Simulation summary

intermetallic Hf6Zn4InPb (space group I4/mmm); MACE-MPA-0 (machine-learned potential); incompressibility: 103 GPa
Ti2Cr2CN3 (space group R-3m); PBEsol; incompressibility: 281 GPa